Q: What does DFT-HSE06 give for titanium dioxide(B) [#12]?
A: The calculated smallest valence-to-conduction band separation at the same k-point is 4.58 eV.
Experiment gives TiO2 (anatase, I41/amd) a smallest direct gap of 3.5 eV.

Task: estimate the DFT-HSE06 result for LiAgBeSiS4 [I-4].
Answer: calculated smallest valence-to-conduction band separation at the same k-point 4.11 eV

Task: estimate the DFT-r2SCAN result for Cs2SiF6 [Fm-3m].
Answer: compression modulus 20 GPa

Task: estimate the DFT (LDA) result for tetragonal cobalt(II) telluride [#129].
Answer: magnetic moment 0.0 Bohr magnetons per atom

Q: What does r2SCAN+rVV10 give for orthorhombic ScGaO₃ [#62]?
A: The D_calc is 4.63 g/cc, the energy relative to the most stable decomposition products is 12 meV per atom and the cohesive energy of the solid is 6.18 eV per atom.

Task: estimate the DFT-r2SCAN result for hexagonal CaPdC₃ [#191].
Answer: average surface energy γ_avg of the Wulff particle 0.86 J m-2, relative area of the most exposed facet family in the Wulff construction 59 %, equilibrium morphology flatness 4.4, particle elongation (Gibbs–Wulff construction) 1, equilibrium morphology sphericity 0.67 and formation energy E_f of 5 nm NPs -0.132 eV per atom

Q: What does revTPSS give for Cu2RuBr5 [Cm] (remark: the magnetic order is undecided)?
A: The magnetic moment is 0.1 Bohr magnetons per atom.

Q: What does r2SCAN+rVV10 give for trigonal Tl₄Cu₅Sc₉S₁₈ [#157]?
A: The magnetic moment is 0.0 Bohr magnetons per atom.

Task: estimate the DFT-r2SCAN result for the (211) surface of Hf3Re2N [P4132].
Answer: WF 3.6 eV

Task: estimate the DFT-r2SCAN result for monoclinic Ag₂Ga₃AlO₆(OH)₂ [#6].
Answer: D_calc 5.96 g/cc, energy relative to the most stable decomposition products 20 meV per atom and cohesive energy of the solid 4.57 eV per atom

Q: What does DFT-r2SCAN give for MgGa2N2 [P63/mmc]?
A: The enthalpy of formation is -0.7 eV per atom.

Q: What does DFT-r2SCAN give for trigonal NiIr₁₁PtCdSn₁₂Bi₂ [#156]?
A: The D_calc is 12.68 g/cc, the energy relative to the most stable decomposition products is 44 meV per atom, the cohesive energy of the solid is 4.98 eV per atom and the DOS(EF) is 0.41 per eV per atom.

Q: What does DFT-r2SCAN give for rhombohedral ThW₆S₈ [#148]?
A: The compression modulus is 110 GPa.

Q: What does r2SCAN+rVV10 give for Rh3PdIn4 [I4/mmm]?
A: The elastic shear modulus is 58.6 GPa and the Young's modulus is 158 GPa.

Task: estimate the r2SCAN+rVV10 result for trigonal AgScTe₂ [#164].
Answer: enthalpy of formation -0.9 eV per atom

Task: estimate the DFT-r2SCAN result for rhombohedral HfTi₂C₂Bi₂ [#166].
Answer: elastic shear modulus 28 GPa and Young's modulus 74 GPa

Q: What does DFT-r2SCAN give for YThGe2 [Amm2]?
A: The average volume per atom is 25 Å^3/atom.

Task: estimate the DFT-r2SCAN result for tetragonal ZnGa₂GeP₄ [#82] (spin-paired calculation).
Answer: calculated smallest valence-to-conduction band separation at the same k-point 1.41 eV

Task: estimate the DFT-r2SCAN result for the (3 1 1̄) face of monoclinic Mg₃Os₂O₈ [#12].
Answer: VBM depth below vacuum 5.5 eV

Task: estimate the DFT-r2SCAN result for a neutral nitrogen vacancy in orthorhombic ScMo₂N₄ [#58].
Answer: ΔM_tot per vacancy 0.50 Bohr magnetons

Q: What does DFT-HSE06 give for monoclinic Ga₄Al₂O₉ [#12]?
A: The average volume per atom is 10 Å^3/atom.

Q: What does DFT-r2SCAN give for orthorhombic Zn₂AlAsSe₂ [#21]?
A: The magnetic moment is 0.0 Bohr magnetons per atom.

Task: estimate the DFT-r2SCAN result for the (1 1 1) face of tetragonal PtCu₂Au₅ [#123].
Answer: surface energy 1.2 J m-2

Q: What does r2SCAN+U give for monoclinic Bi₁₄Mg₃Ni₅As₂O₄₈ [#3]?
A: The average volume per atom is 12 Å^3/atom.